Computed values

compound & space group & case & method & remark & result \\
\hline
monoclinic HfO2 & No. 14 & H–W complex (H_i–W_Hf), charge -1, spin 1, about C1 symmetry, nucleus: W with 1 H at 1.64 Å and 7 O at 2.01 to 2.67 Å, part of the defect and with the most spin & PBEsol on HSE06 geometries & transition-metal guests' couplings missed their lab check; much of the isotropic part may be the PAW potential's error; the PAW potential made test molecules' isotropic parts too large; the orbital term is left out, and may be large; the isotropic part lacks core polarization & A_iso(¹⁸³W) -93.2 MHz \\
cubic GaAs & - & Ti at an interstitial site (Ti_i), charge +2, spin 1, about C3v symmetry, nucleus: Ti with 4 Ga at 2.66 to 2.71 Å and 6 As at 2.79 to 2.87 Å, part of the defect and with the most spin & HSE & not checked against measurements & nuclear quadrupole coupling constant CQ of ⁴⁷Ti 25.5 MHz; EFG asymmetry parameter η 0.00 \\